Calculated properties

compound	system	functional	remark	⁶⁷Zn NQCC (C_Q) [MHz]
amorphous InGaZnO4 generated with a cooling rate of 3 K/ps	Zn atom (bonded to 4 O; 3.95 Å from the defect) at an O vacancy holding one H (charge -1; as H on metal; the missing O was bonded to 2 Ga and 1 Zn; nearest metals Ga at 1.6 Å, Zn at 1.7 Å, Ga at 2.1 Å, Ga at 3.1 Å and Zn at 3.5 Å)	HSE06 on r2SCAN geometries	such values missed their lab check; a learned potential made the glass; it may ionize in a larger cell; metals trap two of the electrons, and in HSE06 such forms are almost never as stable as charge +1	36.9